wurtzite Al0.83Sc0.17N with Lu on 12.5% of the cation sites, stress-free, one quasi-random Al34Sc8Lu6N48 cell, lowest unconstrained path found for polarization reversal in 48 formula units by DFT-PBEsol (remark: not checked against measurements) -> switching barrier 56.3 meV per formula unit
melt-quenched amorphous InGaZnO₄ (quench rate 270 K/ps), O atom (bonded to 1 In, 1 Ga and 2 Zn; 3.98 Å from the defect) at interstitial H (charge -1; as H on metal; nearest metals Zn at 1.6 Å, In at 2.1 Å, Ga at 2.3 Å, Ga at 2.9 Å and Ga at 3.0 Å) by DFT-r2SCAN (remark: not checked against measurements; a learned potential made the glass; usually not the lowest form at this charge; without the cell's charged background, about 0.2 eV higher per unit of positive charge; with the core hole its sign may differ) -> initial-state O 1s binding-energy shift (relative to its element's mean in the defect-free film) 0.34 eV, initial-state O 1s binding-energy shift (relative to the same atom without the defect) -0.15 eV
Ru(0001)-p(2×2)-O (θ = 1/4, hcp sites), Pt atom (in C9H15Pt; bonded to 8 C) of the adsorbed product of the step Pt(MeCp)Me3 → C9H15Pt* + H* (Pt(MeCp)Me3 dissociates at a C-H bond of the ring's methyl), surface coverage 0.99 nm⁻² by PBEsol ΔSCF on r²SCAN+rVV10 geometries (remark: not checked against measurements; the product may have lower forms; less sure for a transition metal in a compound) -> core-level Pt 4f7/2 binding-energy shift (relative to Pt bonded to 8 C in gaseous Pt(MeCp)Me3, after adding the adsorbate-free surface's work function) -0.34 eV
a-In-Zn-O (cation ratio In:Zn = 1:3), Zn atom (bonded to 4 O; 3.84 Å from the defect) at an O vacancy (charge 0; the missing O was bonded to 2 In and 2 Zn; nearest metals Zn at 1.5 Å, In at 1.9 Å, In at 2.4 Å, Zn at 2.6 Å and Zn at 3.0 Å) by DFT-r2SCAN (remark: not checked against measurements; a learned potential made the glass; it may ionize in a larger cell; includes a lasting rearrangement of the glass; with the core hole its sign may differ) -> initial-state Zn 1s binding-energy shift (relative to its element's mean in the defect-free film) -0.05 eV, initial-state Zn 1s binding-energy shift (relative to the same atom without the defect) -0.10 eV
SiHF* dissociation to SiH* + F* on Si-terminated IrSi(011) (cell axes ordered b < a < c) by harmonic transition-state theory on rev-vdW-DF2 (remark: this method missed its lab check on barriers) -> log10 of the forward rate constant in s⁻¹ (200 °C) 8.4, log10 of the forward rate constant in s⁻¹ (300 °C) 9.1, log10 of the forward rate constant in s⁻¹ (400 °C) 9.6, log10 of the backward rate constant in s⁻¹ (300 °C, per site at unit coverages) 9.2
the aqueous cleavage of the Si-N bond of Si(OH)3-NH2 (a cluster model of silicon nitride) by acid hydrolysis with H3O⁺, 6 further explicit waters, etchant at 1 mol/L, associative path by ωB97M-V/SMD//B3LYP-D4 (remark: this method missed its lab check; ωB97M-V's Si-N barriers are far below those from measured etch rates) -> gas-phase electronic part of the Gibbs energy barrier at 25 °C 20.0 kJ/mol, continuum solvation part of the Gibbs energy barrier at 25 °C 8.4 kJ/mol, zero-point part of the Gibbs energy barrier at 25 °C -6.0 kJ/mol, thermal enthalpy part of the Gibbs energy barrier at 25 °C -2.5 kJ/mol, entropic (-TΔS) part of the Gibbs energy barrier at 25 °C 4.8 kJ/mol
a-Ga-Zn-O (cation ratio Ga:Zn = 1:1), Ga atom (neighbours O at 1.82, 1.83, 1.88 and 1.88 Å; nearest metal Ga at 3.01 Å; 4.22 Å from the defect) at an O vacancy (charge +1; the missing O was bonded to 2 Ga and 2 Zn; nearest metals Ga at 1.9 Å, Zn at 1.9 Å, Zn at 2.5 Å, Zn at 3.0 Å and Ga at 3.1 Å) by HSE06 on r²SCAN geometries (remark: not checked against measurements; a learned potential made the glass; this method's Ga and In couplings were 30 to 70% too small in two measured radicals; the isotropic part lacks core polarization; this form is never the stable one in HSE06) -> isotropic ⁶⁹Ga hyperfine coupling 88.0 MHz, principal ⁶⁹Ga hyperfine value (smallest in size) 83.0 MHz, principal ⁶⁹Ga hyperfine value (middle in size) 84.0 MHz, principal ⁶⁹Ga hyperfine value (largest in size) 96.0 MHz
a-Si₃N₄ surface bearing 4.3 NH₂ groups and 4.3 NH groups per nm², tricarbonyl(1,3-cyclohexadiene)ruthenium adsorbed on a full inhibitor layer of acetylacetone (enol) (bound by Hacac + NH2* → C5H7O2* + NH3; 3.4 per nm²), less one molecule per cell,, in-plane cell area 1.16 nm² by transition-state theory on rev-vdW-DF2//r²SCAN+rVV10 (remark: not checked against measurements; one patch of a glass that a learned potential made; the slab has a lower form; with estimated vibrations) -> Arrhenius activation energy of molecular desorption (250 °C) 0.57 eV, log10 of the rate constant of molecular desorption in s⁻¹ (150 °C) 11.3, log10 of the rate constant of molecular desorption in s⁻¹ (250 °C) 12.6